Task: estimate the r2SCAN result for ZrFeAl4 [Pmma].
Answer: (ρλ)_max (worst transport axis) 53.6 ×10⁻¹⁶ Ω m²

Q: What does r2SCAN give for YMgZn5 [Pnma]?
A: The avg. Bader charge (Y) is 1.58 e, the avg. Bader charge (Mg) is 1.54 e and the avg. Bader charge (Zn) is -0.62 e.

Task: estimate the r2SCAN result for Sc5IrAl4 [P4/mmm].
Answer: formation energy from the elements -0.61 eV per atom

Q: What does r2SCAN+U give for Na2CuMnCl6 [P1]?
A: The NV (300 K) is 4.9e+20 cm⁻³, the E(VB) − E(VB−1) in the spin channel of the valence-band maximum is 0.02 eV and the separation of the valence-band edges of the two spin channels is 0.48 eV.